Simulation summary

amorphous phase of InGaZnO₄ (3 K/ps quench), In atom (neighbours O at 2.04, 2.16, 2.19, 2.23, 2.24 and 2.63 Å; nearest metal In at 3.22 Å; 2.28 Å from the defect) at interstitial H (charge +1; as a hydroxyl; nearest metals In at 2.3 Å, Zn at 2.4 Å, Zn at 2.4 Å, Ga at 2.7 Å and In at 2.8 Å) by HSE06 on r²SCAN geometries (remark: such values missed their lab check, which had only other elements; a learned potential made the glass; includes a lasting rearrangement of the glass) => ¹¹⁵In nuclear quadrupole coupling constant (C_Q) 267 MHz, quadrupole asymmetry parameter η 0.70
amorphous In-Ga-Zn oxide (In:Ga:Zn = 4:1:1), In atom (neighbours O at 2.14, 2.18, 2.18, 2.24 and 2.36 Å; H at 1.89 Å; nearest metal Zn at 3.14 Å; 1.89 Å from the defect) at interstitial H (charge -1; as H on metal; nearest metals In at 1.9 Å, Zn at 2.0 Å, In at 2.0 Å, Ga at 3.2 Å and In at 3.5 Å) by HSE06 on r²SCAN geometries (remark: such values missed their lab check, which had only other elements; a learned potential made the glass; usually not the lowest form at this charge) => ¹¹⁵In nuclear quadrupole coupling constant (C_Q) -194 MHz, quadrupole asymmetry parameter η 0.83
glassy In₂O₃, In atom (bonded to 5 O; 2.85 Å from the defect) at an O vacancy holding two H (charge +2; as one H on metal and a hydroxyl; the missing O was bonded to 4 In; nearest metals In at 2.0 Å, In at 2.1 Å, In at 2.7 Å, In at 2.8 Å and In at 3.8 Å) by HSE06 on r²SCAN geometries (remark: such values missed their lab check, which had only other elements; a learned potential made the glass) => ¹¹⁵In nuclear quadrupole coupling constant (C_Q) 290 MHz
amorphous 4:2:3 indium-gallium-zinc oxide, In atom (with a share of the trapped electrons; neighbours O at 2.16, 2.18, 2.24, 2.25 and 2.28 Å; nearest metal In at 2.80 Å; 4.8 Å from the defect) at interstitial H (charge -1; as a hydroxyl; nearest metals In at 2.6 Å, In at 2.7 Å, In at 2.8 Å, In at 2.8 Å and Zn at 3.1 Å) by HSE06 on r²SCAN geometries (remark: such values missed their lab check, which had only other elements; a learned potential made the glass; it may ionize in a larger cell; metals trap two of the electrons, and in HSE06 such forms are almost never as stable as charge +1; includes a lasting rearrangement of the glass) => ¹¹⁵In nuclear quadrupole coupling constant (C_Q) -133 MHz, quadrupole asymmetry parameter η 0.44
amorphous In-Zn-O with In:Zn = 2:1, In atom (bonded to 5 O; to 6 O without the defect; 2.66 Å from the defect) at an O vacancy (charge +2; the missing O was bonded to 1 In and 3 Zn; nearest metals Zn at 2.0 Å, Zn at 2.0 Å, Zn at 2.3 Å, In at 2.7 Å and In at 3.3 Å) by r2SCAN meta-GGA (remark: such values missed their lab check, which had only other elements; a learned potential made the glass) => ¹¹⁵In nuclear quadrupole coupling constant (C_Q) -236 MHz, quadrupole asymmetry parameter η 0.55